DFT results

Ta-for-Si substitution at the (011) twin interface in TiSi₂ with the C54 structure, one solute per 1.13 nm² of boundary, lattice parameters ordered a < b < c by r2SCAN (remark: not checked against measurements) => energy of the solute at its most stable segregation site minus that on a substitutional site in bulk TiSi₂ -0.11 eV